With PBEsol, we obtain for GeSb2S4 (space group I-4m2) a volume of 22 Å³ per atom.
Calculations on cubic perovskite CaHfO3 (space group Pm-3m) with AM05 (remark: without LO-TO splitting) yield a top optical phonon of 628 cm⁻¹.
With r2SCAN, we obtain for Al2GeO6Zn (space group #187) a calculated band gap of 0.0 eV.
Calculations on Li2NbO6Sb (space group #148) (+1.5% uniaxial strain along [0001]) with PBEsol yield a lowest optical phonon at the zone centre (negative if imaginary) of 144.1 cm⁻¹.
Calculations on PbSSeZn (space group #156) with PBE yield a mean electron mass of 0.78 electron masses.
Calculations on MoN2Zr (space group #187) (+1.5% biaxial strain in the (0001) plane) with PBEsol yield a volume of 11 Å³ per atom.
Calculations on a two-dimensional structure of Br4Cr4OS3 (+0.5% biaxial strain in its plane) with PBEsol yield a net moment of 1.0 μB per atom.
With PBEsol, we obtain for CuPt-type As2GaIn a volume of 25 Å³ per atom.